formula	symmetry	system	method	remark	result
MoPRh(010) surface	Pnma, no. 62	3.9 Å thin film	r2SCAN	-	N(E) within ~0.2 eV of E_F 1.201 states/eV per atom
Au4Ag5	I4/mmm	-	PET-OMat-S (machine-learned potential)	-	bulk modulus K 108 GPa
Ca6Ag16N	Im-3m	Hf substituting for Ca, 1 in 12	r2SCAN	-	lattice parameter a 9.766 Å; mean nearest-neighbor distance d_NN of the dopant site 1.959 Å; change in cell volume per atom -0.431 %
Cu4GaSn3Sr2	P-4m2, no. 115	neutral antisite Ga on the Sn sublattice (4-fold site), periodic cell with 30 atoms	TM	-	N(E) within ~0.4 eV of E_F 0.433 states/eV per atom
CrMoW	P4/nmm, no. 129	-	MACE-MPA-0 (machine-learned potential)	-	Voigt–Reuss–Hill shear modulus 111.4 GPa; isotropic Young's modulus in the Voigt–Reuss–Hill (VRH) scheme 297.7 GPa; elastic constant C11 498.9 GPa; elastic constant C12 198.9 GPa; elastic constant C13 203.6 GPa; elastic constant C33 517.6 GPa
Ag3Au4Cd2	C2/m, no. 12	-	HSE06	-	calculated E_g 0.00 eV
AgAlSc4Zn2(10-10) surface	R-3m, no. 166	5.5 Å thin film	PBEsol	-	N(E) within ~0.2 eV of E_F 1.032 states/eV per atom
Al2C2CrTi3	P3m1, no. 156	neutral Al vacancy (next to 6 Al, 3 Cr and 3 Ti), 32-atom supercell, elemental reference states	r2SCAN	doubtful: it includes the strain energy of another functional's geometry	energy of formation 2.36 eV